Simulation summary

crystal  symmetry  functional  result
GaSc3B4  Pmmm  DFT (r2SCAN)  3d-projected local density of states at the Fermi level per eV per scandium atom 0.49; 4s-projected local density of states at the Fermi level per eV per gallium atom 0.012; 4p-projected local density of states at the Fermi level per eV per gallium atom 0.13; 2p-projected local density of states at the Fermi level per eV per boron atom 0.12
Al3PdY3  C2/m  DFT (r2SCAN)  4d-projected local density of states at the Fermi level per eV per yttrium atom 0.90; 4d-projected local density of states at the Fermi level per eV per palladium atom 0.23; 3p-projected local density of states at the Fermi level per eV per aluminum atom 0.46
ReMnBa2O6  Fm-3m  r²SCAN+U  5d-projected local density of states at the Fermi level per eV per barium atom 0.083; 3d-projected local density of states at the Fermi level per eV per manganese atom 0.080; 5d-projected local density of states at the Fermi level per eV per rhenium atom 1.82; 2p-projected local density of states at the Fermi level per eV per oxygen atom 0.19
MoCs2I5Br  I4mm  r²SCAN+U+rVV10  4d-projected local density of states at the Fermi level per eV per molybdenum atom 0.32; 5p-projected local density of states at the Fermi level per eV per iodine atom 0.59; 4p-projected local density of states at the Fermi level per eV per bromine atom 0.010
Ga3Cu2Sr2  C2/m  DFT (r2SCAN)  4d-projected local density of states at the Fermi level per eV per strontium atom 0.43; 3d-projected local density of states at the Fermi level per eV per copper atom 0.081; 4s-projected local density of states at the Fermi level per eV per gallium atom 0.035; 4p-projected local density of states at the Fermi level per eV per gallium atom 0.37
Hf2TiNi3PdAs4  Pm  DFT (r2SCAN)  5d-projected local density of states at the Fermi level per eV per hafnium atom 0.26; 3d-projected local density of states at the Fermi level per eV per titanium atom 0.42; 3d-projected local density of states at the Fermi level per eV per nickel atom 0.17; 4d-projected local density of states at the Fermi level per eV per palladium atom 0.063; 4s-projected local density of states at the Fermi level per eV per arsenic atom 0.005; 4p-projected local density of states at the Fermi level per eV per arsenic atom 0.058
MnCo6In5  Cmmm  DFT (r2SCAN)  3d-projected local density of states at the Fermi level per eV per manganese atom 0.15; 3d-projected local density of states at the Fermi level per eV per cobalt atom 0.65; 5s-projected local density of states at the Fermi level per eV per indium atom 0.029; 5p-projected local density of states at the Fermi level per eV per indium atom 0.22
SrRhSn2  Cmcm  DFT (r2SCAN)  4d-projected local density of states at the Fermi level per eV per strontium atom 0.32; 4d-projected local density of states at the Fermi level per eV per rhodium atom 0.49; 5s-projected local density of states at the Fermi level per eV per tin atom 0.065; 5p-projected local density of states at the Fermi level per eV per tin atom 0.34
ordered TiTa0.5Nb1.5  P-1  DFT (r2SCAN)  3d-projected local density of states at the Fermi level per eV per titanium atom 1.53; 5d-projected local density of states at the Fermi level per eV per tantalum atom 1.03; 4d-projected local density of states at the Fermi level per eV per niobium atom 1.04
Ru5VTi6  Immm  DFT (r2SCAN)  3d-projected local density of states at the Fermi level per eV per titanium atom 0.43; 3d-projected local density of states at the Fermi level per eV per vanadium atom 0.65; 4d-projected local density of states at the Fermi level per eV per ruthenium atom 0.15
Au3Pd2Ba3  Cmcm  DFT (r2SCAN)  5d-projected local density of states at the Fermi level per eV per barium atom 0.35; 4d-projected local density of states at the Fermi level per eV per palladium atom 0.11; 5d-projected local density of states at the Fermi level per eV per gold atom 0.051
Ni19Ge12  C2  DFT (r2SCAN)  3d-projected local density of states at the Fermi level per eV per nickel atom 0.65; 4s-projected local density of states at the Fermi level per eV per germanium atom 0.043; 4p-projected local density of states at the Fermi level per eV per germanium atom 0.34
V5TaC3  C2/m  DFT (r2SCAN)  5d-projected local density of states at the Fermi level per eV per tantalum atom 0.45; 3d-projected local density of states at the Fermi level per eV per vanadium atom 1.00; 2p-projected local density of states at the Fermi level per eV per carbon atom 0.062
SrCaGa  Pnma  DFT (r2SCAN)  4d-projected local density of states at the Fermi level per eV per strontium atom 0.43; 3d-projected local density of states at the Fermi level per eV per calcium atom 0.39; 4s-projected local density of states at the Fermi level per eV per gallium atom 0.008; 4p-projected local density of states at the Fermi level per eV per gallium atom 1.07
NiCuFrF6  Imma  r²SCAN+U  3d-projected local density of states at the Fermi level per eV per copper atom 0.36; 3d-projected local density of states at the Fermi level per eV per nickel atom 0.088; 2p-projected local density of states at the Fermi level per eV per fluorine atom 0.042
ZnPd6Sb  P4/mmm  DFT (r2SCAN)  4d-projected local density of states at the Fermi level per eV per palladium atom 0.66; 3d-projected local density of states at the Fermi level per eV per zinc atom 0.008; 5s-projected local density of states at the Fermi level per eV per antimony atom 0.028; 5p-projected local density of states at the Fermi level per eV per antimony atom 0.32
GaFe6B2  Immm  DFT (r2SCAN)  3d-projected local density of states at the Fermi level per eV per iron atom 0.55; 4s-projected local density of states at the Fermi level per eV per gallium atom 0.028; 4p-projected local density of states at the Fermi level per eV per gallium atom 0.22; 2p-projected local density of states at the Fermi level per eV per boron atom 0.16
Zn2PtSc8  C2/m  DFT (r2SCAN)  3d-projected local density of states at the Fermi level per eV per scandium atom 0.94; 5d-projected local density of states at the Fermi level per eV per platinum atom 0.29; 3d-projected local density of states at the Fermi level per eV per zinc atom 0.024
TiFe2Sr3O9  P-3m1  r²SCAN+U  4d-projected local density of states at the Fermi level per eV per strontium atom 0.002; 3d-projected local density of states at the Fermi level per eV per iron atom 0.064; 3d-projected local density of states at the Fermi level per eV per titanium atom 0.014; 2p-projected local density of states at the Fermi level per eV per oxygen atom 0.10
Ga2Pd3Sr3  Cmcm  DFT (r2SCAN)  4d-projected local density of states at the Fermi level per eV per strontium atom 0.39; 4d-projected local density of states at the Fermi level per eV per palladium atom 0.16; 4s-projected local density of states at the Fermi level per eV per gallium atom 0.043; 4p-projected local density of states at the Fermi level per eV per gallium atom 0.76
Lu3Ni6Si2  Im-3m  DFT (r2SCAN)  5d-projected local density of states at the Fermi level per eV per lutetium atom 0.21; 4f-projected local density of states at the Fermi level per eV per lutetium atom 0.003; 3d-projected local density of states at the Fermi level per eV per nickel atom 0.25; 3p-projected local density of states at the Fermi level per eV per silicon atom 0.27
Cr3GeC  Cmcm  DFT (r2SCAN)  3d-projected local density of states at the Fermi level per eV per chromium atom 0.63; 4s-projected local density of states at the Fermi level per eV per germanium atom 0.021; 4p-projected local density of states at the Fermi level per eV per germanium atom 0.12; 2p-projected local density of states at the Fermi level per eV per carbon atom 0.13
In2Zn2SrBa  P-3m1  DFT (r2SCAN)  5d-projected local density of states at the Fermi level per eV per barium atom 0.55; 4d-projected local density of states at the Fermi level per eV per strontium atom 0.36; 3d-projected local density of states at the Fermi level per eV per zinc atom 0.006; 5s-projected local density of states at the Fermi level per eV per indium atom 0.014; 5p-projected local density of states at the Fermi level per eV per indium atom 0.51
VCuSn4  P4/mcc  DFT (r2SCAN)  3d-projected local density of states at the Fermi level per eV per vanadium atom 1.07; 3d-projected local density of states at the Fermi level per eV per copper atom 0.14; 5s-projected local density of states at the Fermi level per eV per tin atom 0.10; 5p-projected local density of states at the Fermi level per eV per tin atom 0.34